HSE06 hybrid DFT gives YRu2Cd3 (P6/mmm) (at 15 GPa) a near-Fermi-level density of states (DOS, window half-width ≈ 0.2 eV) of 0.696 states/eV per atom.
r2SCAN meta-GGA predicts that GaSb (P2/m) has a near-Fermi-level density of states (DOS, window half-width ≈ 0.2 eV) of 0.436 states/eV per atom and a ⟨vF⟩ of 10.64 10⁵ m/s.